Simulation summary

MgHgZn₂Te₄ (space group P4̄m2) by HISS (remark: without LO-TO splitting) → ω_max(Γ) 289 cm-1
NaFeO₆Cl (space group P312) by r²SCAN (remark: without LO-TO splitting) → ω_max(Γ) 815 cm-1
CaGeI₄ (space group C2/m) by r2SCAN+rVV10 (remark: without LO-TO splitting) → ω_max(Γ) 210 cm-1
BaY (space group Cmmm) by HSE06 (remark: without LO-TO splitting) → ω_max(Γ) 94 cm-1
HgMg₃SeTe₃ (space group P3m1) by PET-OMat-S (machine-learned potential) (remark: without LO-TO splitting) → ω_max(Γ) 287 cm-1
Rb₂PBr₅ (space group I4mm) by PBEsol+D3(BJ) (remark: without LO-TO splitting) → ω_max(Γ) 382 cm-1
HgTlGaSnBr₄ (space group Cm) by PBEsol (remark: without LO-TO splitting) → ω_max(Γ) 132 cm-1
ZnPt₂In (space group Pmm2), +1% biaxial strain parallel to (010), zero out-of-plane strain by MACE-MPA-0 (machine-learned potential) (remark: without LO-TO splitting) → ω_max(Γ) 170 cm-1
ordered Ge₀.₆₂₅Si₀.₃₇₅ (space group Cm), +2% biaxial strain parallel to (010), zero out-of-plane strain by HSE06 (remark: without LO-TO splitting) → ω_max(Γ) 402 cm-1
defect chalcopyrite CdAl2Se4 (space group I-4) by PBEsol (remark: without LO-TO splitting) → ω_max(Γ) 371 cm-1
Ca₄As₂ClI (space group R3̄m) by LDA (remark: without LO-TO splitting) → ω_max(Γ) 249 cm-1
CsKBr2 (space group R-3m) by HSE06 (remark: without LO-TO splitting) → ω_max(Γ) 111 cm-1
SrSn₄Se₂S₃ (space group Immm) by PBEsol (remark: without LO-TO splitting) → ω_max(Γ) 226 cm-1
LiNbO3-type zinc metatitanate, (0001) plane strained biaxially by -1.5% by r²SCAN (remark: without LO-TO splitting) → ω_max(Γ) 800 cm-1
BC8 silicon, -1.5% uniaxial deformation along [001] by PBEsol (remark: doubtful: differences from other cells or methods may come from unequal k-meshes, smearings or other settings; without LO-TO splitting) → ω_max(Γ) 467 cm-1 [expt.: unstrained Si (Fd-3m): highest zone-centre phonon = 520 cm⁻¹ (Raman scattering)]
Heusler ZrPd₂Sn by PBEsol (remark: without LO-TO splitting) → ω_max(Γ) 162 cm-1
In4AlAs5 (space group R3m) by r²SCAN (remark: without LO-TO splitting) → ω_max(Γ) 359 cm-1
LiTlZrF6 (space group P312), on the lattice of LiTlTiF6 by PBEsol (remark: without LO-TO splitting) → ω_max(Γ) 581 cm-1
kotulskite (PdTe) (space group P63/mmc), -0.5% biaxial strain in the (0001) plane by rev-vdW-DF2 (remark: without LO-TO splitting) → ω_max(Γ) 161 cm-1
LaPtIn₃ (space group I4mm) by HISS (remark: without LO-TO splitting) → ω_max(Γ) 194 cm-1
pyrite-type GeN₂ (space group Pa3̄), +1.5% biaxial strain parallel to (001), zero out-of-plane strain by PBEsol (remark: without LO-TO splitting) → ω_max(Γ) 967 cm-1
rock-salt YN (space group Fm-3m), +0.5% biaxial strain in the (001) plane by PET-OMAD-S (machine-learned potential) (remark: without LO-TO splitting) → ω_max(Γ) 247 cm-1
ordered NbAs₀.₂₅P₀.₇₅ (space group C2), (001) plane strained biaxially by -1.5% by PET-OMat-S (machine-learned potential) (remark: without LO-TO splitting) → ω_max(Γ) 401 cm-1
Ge₇STe₆ (space group R3̄m), constrained to the Sn₇STe₆ lattice by PBEsol (remark: without LO-TO splitting) → ω_max(Γ) 155 cm-1